{"compound": "silicon", "space_group": "P6_3/mmc", "system": "substitutional nitrogen atom occupying the silicon site at the (0001) stacking fault of type I3 (T2), net charge +1, measured from its energy on the bulk site", "method": "r2SCAN (VASP)", "remark": "not checked against measurements", "E_seg (hexagonal stacking, 1.2 Å from the fault midplane) [eV]": -0.030, "E_seg (cubic stacking, 2.0 Å from the fault midplane) [eV]": -0.028, "E_seg (cubic stacking, 4.3 Å from the fault midplane) [eV]": -0.032, "E_seg (hexagonal stacking, 5.1 Å from the fault midplane) [eV]": -0.003, "E_seg (hexagonal stacking, 13.8 Å from the fault midplane) [eV]": 0.000}
{"compound": "molybdenum", "space_group": "Im-3m", "system": "foreign Au atom on the (110) crystal face, referenced to substitutional Au on a mid-terrace Mo site in the topmost layer, unreconstructed stepped (5 4 -1) with 11.5 Å terraces and step edges parallel to [1-11], one Au every 8.1 Å along the step direction", "method": "RPBE on rescaled PBEsol geometries", "remark": "not checked against measurements; a single point with large forces left, so relaxing it would change the energy", "site energy for substitution of a step-edge Mo atom [eV]": -0.31, "relative energy of the solute on a first-layer Mo lattice site at the base of the step [eV]": 0.72, "site energy of the solute adsorbed at the step, with a bulk reservoir for the extra molybdenum atom [eV]": -0.35, "terrace adatom site energy E_site (bulk reference for the extra host Mo atom) [eV]": -0.10}
{"compound": "gold", "space_group": "Fm-3m", "system": "Se_Au at the (111) CTB, with respect to the same site in the bulk", "method": "PBEsol on rescaled r2SCAN geometries (VASP)", "remark": "not checked against measurements; a lower structure may be missing", "E_seg (hexagonal stacking, 0.0 Å from the fault midplane) [eV]": -0.052, "E_seg (cubic stacking, 2.4 Å from the fault midplane) [eV]": -0.051}
{"compound": "gallium phosphide", "space_group": "F-43m", "system": "N_P at the (111) CTB, rotation-type twin, net charge 0, vs. the equivalent bulk site", "method": "r2SCAN (VASP)", "remark": "not checked against measurements", "site energy at 1.2 Å from the fault center toward the cation face (hexagonal stacking) [eV]": 0.014, "relative defect energy ΔE at a cubic (k) site 2.0 Å from the fault mid-plane towards the anion-polar face [eV]": 0.017, "E_seg (cubic stacking, 4.3 Å from the fault midplane toward the cation face) [eV]": 0.007, "relative defect energy ΔE at a cubic (k) site 5.1 Å from the fault mid-plane towards the anion-polar face [eV]": 0.001, "E_seg (cubic stacking, 7.5 Å from the fault midplane toward the cation face) [eV]": 0.000}